Computed values

Ti4Ni4Si3Ge (space group P-43m) was studied in DFT (PBE) (remark: doubtful: it includes the strain energy of another functional's geometry), where its TiNiSi–TiNiGe mixing energy (F-43m endmembers as reference) equals 0.424 meV/atom. Within DFT (PBEsol), a thin (110)-oriented layer of cobalt disilicide (thickness ~10 Å, Ni replacing the outermost Co atoms) is found to have a calculated Eg of 0.00 eV. Within HSE06 hybrid DFT, a sheet of LaYGeI2 (space group R3m) (2 layers) (remark: doubtful: the run may have ended in a false, metastable or unconverged electronic or spin state) is found to have a calculated smallest valence-to-conduction band gap at the same k-point of 0.497 eV. A neutral Ga vacancy in ScGaAlN3 (space group P3m1) (24-atom cell) was studied in r2SCAN+rVV10 (remark: doubtful: the moment doesn't fit the electron count, so bands are partly filled on this k-mesh), where its net spin magnetic moment per cell equals 2.462 μ_B and its maximum local spin moment equals 0.270 μ_B. CdZnO2 (space group Cm) was studied in MACE-MPA-0+D3(BJ) (machine-learned potential), where its cell volume per atom equals 14.2 A^3/atom. Within DFT-LDA, a (110)-oriented surface of Ni2ZnCu intermetallic (space group Fm-3m, cubic) (t_film = 4.0 Å) (remark: doubtful) is found to have a density of states within about 0.2 eV of the Fermi energy of 0.893 states/eV per atom. Within revTPSS, the (100) surface of ZrO2 (space group P42/nmc) (5.4 Å film) is found to have an IP of 4.70 eV. Within DFT (PBE), germanium substituting for arsenic in Ga5P4As (space group I-4, tetragonal) (1-in-4 replacement) is found to have a lattice parameter a of 8.785 Å, a lattice constant c of 5.551 Å, an avg. dopant–NN distance (4 neighbors) of 2.437 Å and a lattice volume change on a per-atom basis of 0.128 %.